Simulation summary

- bixbyite In2O3 in Ia-3, interstitial O, charge +1, spin 1/2, about C1 symmetry, nucleus: In with 6 O at 2.08 to 2.26 Å, 2.18 Å from the atom with the most spin: DD-PBE0 on HSE06 geometries (remark: the isotropic part lacks core polarization) isotropic hyperfine coupling constant a_iso for ¹¹⁵In -36.4 MHz, anisotropic ¹¹⁵In hyperfine interaction constant b (A∥ = a + 2b) -0.99 MHz
- InGaZnO4 in P2/m, No. 10, Hf_In–O_i pair, Ga and Zn ordered in rows, charge 0, spin 1/2, on the In site with 6 O at a mean 2.19 Å, about Cs symmetry, nucleus: In with 6 O at 2.08 to 2.31 Å, 2.08 Å from the atom with the most spin, mean of 2 alike: DD-PBE0 on HSE06 geometries (remark: this charge is never the stable one; the isotropic part lacks core polarization) isotropic hyperfine coupling constant a_iso for ¹¹⁵In -92.3 MHz, anisotropic ¹¹⁵In hyperfine interaction constant b (A∥ = a + 2b) -1.28 MHz